rhombohedral Bi2GeTe4(0001) grown on cubic BP(110); r2SCAN+rVV10; work per unit area to separate the interface into two free surfaces: 0.202 J/m^2; shortest distance across the interface: 2.58 Å; interface dipole potential: -0.493 eV
hexagonal LaCu2(10-10) grown on tetragonal BPO4(100); r2SCAN+rVV10 (remark: this method failed a lab check: work of separation); work per unit area to separate the interface into two free surfaces: 1.02 J/m^2